formula	symmetry	case	functional	remark	result
Bi2Sb4Se3Te6	P3m1	Ti substituting for Bi (next to 6 Te), 1 in 6	r2SCAN+rVV10	-	net spin moment of the cell 0.999 μB; largest spin moment on one atom 0.936 μB
Cr3GaHfSe8	R3m	neutral Se vacancy (V(Se)) (next to 2 Cr and 1 Hf), 26-atom cell	r2SCAN	doubtful: the moment doesn't fit the electron count, so bands are partly filled on this k-mesh	net spin moment of the cell 19.49 μB; largest spin moment on one atom 3.446 μB
ceria (CeO2)	Fm-3m	neutral Ce self-interstitial (Ce(i)), 24-atom cell	PBEsol	-	net spin moment of the cell 3.963 μB; largest spin moment on one atom 0.836 μB
Na2AgTlF6	R3	neutral Tl vacancy (V(Tl)), 40-atom cell	PBEsol	-	net spin moment of the cell 2.998 μB; largest spin moment on one atom 0.504 μB
YHBrI	R3m	neutral I vacancy (V(I)), 28-atom cell	optB88-vdW	-	net spin moment of the cell 1 μB; largest spin moment on one atom 0.173 μB
cubic ZnS	-	Rh-on-Zn substitution (Rh(Zn)), 3.7% Rh	PBEsol	-	net spin moment of the cell 3 μB; largest spin moment on one atom 1.481 μB
chalcopyrite AgInTe2	-	Fe-on-In substitution (Fe(In)), 1 in 10	r2SCAN+rVV10	-	net spin moment of the cell 5 μB; largest spin moment on one atom 3.618 μB
cubic MgO2	-	Pt-on-Mg substitution (Pt(Mg)), 25% Pt	r2SCAN	-	net spin moment of the cell 2.002 μB; largest spin moment on one atom 0.332 μB
Li2O	Pnma	P-on-O substitution (P(O)), 1 in 16	PBEsol+SOC	-	net spin moment of the cell 0.998 μB; largest spin moment on one atom 0.298 μB; largest orbital moment on one atom, in size 0.000 μB
SiO2	P6_322	Mg-on-Si substitution (Mg(Si)), 25% Mg	MGGAC	-	net spin moment of the cell 1.998 μB; largest spin moment on one atom 0.480 μB
BeCd4Te5	I-4	Tl-on-Cd substitution (Tl(Cd)), 1 in 12	PBEsol+D3(BJ)	doubtful: the moment doesn't fit the electron count, so bands are partly filled on this k-mesh	net spin moment of the cell 0.682 μB; largest spin moment on one atom 0.084 μB
ScAlO3 perovskite	-	Ca-on-Sc substitution (Ca(Sc)), 1 in 8	r2SCAN	doubtful: the moment doesn't fit the electron count, so bands are partly filled on this k-mesh	net spin moment of the cell 0.585 μB; largest spin moment on one atom 0.082 μB
CoNi2Cu3Al6	Cmmm	Pt-on-Ni substitution (Pt(Ni)), 1 in 4	PBEsol	doubtful	net spin moment of the cell 0.384 μB; largest spin moment on one atom 0.191 μB
In2GaAl3As6	P31m	Ge-on-Al substitution (Ge(Al)), 1 in 9	LDA	doubtful	net spin moment of the cell 0.000 μB; largest spin moment on one atom 0.000 μB
RbScTl2I6	R3	Pb-on-Tl substitution (Pb(Tl)) (site 1 of 2), 1 in 6	r2SCAN	doubtful	net spin moment of the cell 1 μB
Al2SiO5	Pnnm	Cr substituting for Al (6-fold site), 1 in 8	r2SCAN+rVV10	-	net spin moment of the cell 3 μB; largest spin moment on one atom 2.498 μB